First-principles data

Zr$_{4}$AuC$_{2}$As [P$\bar{6}$m2, #187] by r²SCAN -> density of states within about 0.4 eV of the Fermi level 0.479 states/eV per atom
CaAuCu4 [F-43m] by MVS -> density of states within about 0.4 eV of the Fermi level 0.398 states/eV per atom
Rh$_{4}$ZnGe$_{2}$ [P4/mmm, #123] by HSEsol -> density of states within about 0.4 eV of the Fermi level 0.277 states/eV per atom
rock-salt GaTe [Fm-3m] by TM -> density of states within about 0.4 eV of the Fermi level 0.393 states/eV per atom
Y3Ag2Si4 [C2/m], Al substituting for Si (next to 2 Ag and 1 Si), 1 in 12 by optPBE-vdW -> density of states within about 0.4 eV of the Fermi level 0.421 states/eV per atom
TiIrSi [Pnma], Co substituting for Ti, 1 in 8 by HSEsol (remark: doubtful: the cells may be in different spin or electronic states, so their differences needn't come from the stated change) -> density of states within about 0.4 eV of the Fermi level 0.319 states/eV per atom
Ca2Pt2Sn [C2/m], As substituting for Sn, 1 in 6 by PBEsol -> density of states within about 0.4 eV of the Fermi level 0.440 states/eV per atom
Fe$_{3}$PtNi$_{4}$ [I4/mmm, #139], neutral Fe vacancy (next to 2 Fe, 8 Ni and 2 Pt), supercell of 32 atoms by r²SCAN -> density of states within about 0.4 eV of the Fermi level 0.571 states/eV per atom, spin polarisation near the Fermi level -51.41 %, net spin moment of the cell 47.17 μB, largest spin moment on one atom 3.245 μB
Sr4MoVO8 [Cmmm], neutral O vacancy (next to 1 V), 28-atom cell by optPBE-vdW -> density of states within about 0.4 eV of the Fermi level 0.360 states/eV per atom, spin polarisation near the Fermi level 20.34 %, net spin moment of the cell 4.42 μB, largest spin moment on one atom 1.281 μB
CaAuAl [Pnma] by HSE06 -> density of states within about 0.4 eV of the Fermi level 0.340 states/eV per atom
Sr3Ga8 [P-1] by rev-vdW-DF2 -> density of states within about 0.4 eV of the Fermi level 0.397 states/eV per atom
BaScSi [P4/nmm, #129], Sb substitutional on Si, site fraction 1/8 by mBEEF -> density of states within about 0.4 eV of the Fermi level 0.815 states/eV per atom
B2 TiCo [Pm-3m], Rh substituting for Ti, 1 in 16 by PBEsol -> density of states within about 0.4 eV of the Fermi level 0.995 states/eV per atom, spin polarisation near the Fermi level 7.15 %, net spin moment of the cell 3.906 μB, largest spin moment on one atom 0.467 μB
Nb$_{3}$Si$_{5}$C$_{8}$ [P3m1, #156], Ta substitutional on Nb (site 3 of 3), with 8.33% tantalum by HSE06 -> density of states within about 0.4 eV of the Fermi level 0.242 states/eV per atom
corundum-type Ti$_{2}$O$_{3}$ by LDA -> density of states within about 0.4 eV of the Fermi level 0.591 states/eV per atom
Ta7NbC8 [R-3m], Cl substituting for C (site 1 of 4), 12.5% Cl by r2SCAN+SOC -> density of states within about 0.4 eV of the Fermi level 0.292 states/eV per atom
MgScCo$_{4}$B$_{4}$ [P4/mmm, #123], Ag substitutional on Mg, site fraction 1/4 by HSE06 -> density of states within about 0.4 eV of the Fermi level 0.184 states/eV per atom
W$_{2}$MoSiC$_{4}$ [P3m1, #156], Ge substitutional on C (next to 3 Mo and 1 W), site fraction 1/16 by AM05 -> density of states within about 0.4 eV of the Fermi level 0.467 states/eV per atom
Sr2Au4ZnAl3 [P-4m2], Ag substituting for Au (site 2 of 3), 25% Ag by r²SCAN -> density of states within about 0.4 eV of the Fermi level 0.476 states/eV per atom
Ti$_{3}$Nb$_{2}$W$_{2}$N$_{7}$ [P3m1, #156] by PBEsol -> density of states within about 0.4 eV of the Fermi level 0.376 states/eV per atom
Hf$_{4}$Ti$_{3}$CN$_{6}$ [R3m, #160], S substitutional on N (site 2 of 6), with 5.56% sulfur by optB86b-vdW -> density of states within about 0.4 eV of the Fermi level 0.358 states/eV per atom
CoNi$_{3}$Si$_{4}$ [R3, #146], neutral antisite Si on the Ni sublattice, supercell of 32 atoms by GAM -> density of states within about 0.4 eV of the Fermi level 0.396 states/eV per atom
W3VS6Se2 [Imm2], As substituting for S (next to 3 W), 1 in 12 by HSE06+D3(BJ) -> density of states within about 0.4 eV of the Fermi level 0.314 states/eV per atom
Hf$_{3}$PdNiSi$_{3}$ [Amm2, #38] by HSE12 -> density of states within about 0.4 eV of the Fermi level 0.267 states/eV per atom
LaRhAsO [P4/nmm, #129], Pb substitutional on As, site fraction 1/8 by mBEEF -> density of states within about 0.4 eV of the Fermi level 0.395 states/eV per atom
BaSi$_{2}$ [P6/mmm, #191] by HSE06 -> density of states within about 0.4 eV of the Fermi level 0.442 states/eV per atom
MAX-phase V$_{2}$GaC by SG4 -> density of states within about 0.4 eV of the Fermi level 0.575 states/eV per atom
Rh$_{6}$B$_{2}$Sn$_{3}$Bi$_{2}$ [P$\bar{6}$2m, #189], Pd substitutional on Rh, site fraction 1/12 by LDA -> density of states within about 0.4 eV of the Fermi level 0.451 states/eV per atom
Sc$_{6}$In$_{2}$O [Fm$\bar{3}$m, #225], neutral Sc vacancy, supercell of 36 atoms by r²SCAN -> density of states within about 0.4 eV of the Fermi level 0.979 states/eV per atom
Mg$_{2}$Sc$_{3}$MnS$_{8}$ [R$\bar{3}$m, #166], neutral Sc vacancy, supercell of 28 atoms by PBEsol -> density of states within about 0.4 eV of the Fermi level 0.259 states/eV per atom, spin polarisation near the Fermi level 34.51 %, net spin moment of the cell 5.021 μB, largest spin moment on one atom 2.688 μB
Sr2Mg4SnGe3 [C222], Na substituting for Sr, 1 in 6 by r²SCAN -> density of states within about 0.4 eV of the Fermi level 0.248 states/eV per atom
L10 VIr [P4/mmm], Sn substituting for Ir, 1 in 16 by r²SCAN -> density of states within about 0.4 eV of the Fermi level 0.874 states/eV per atom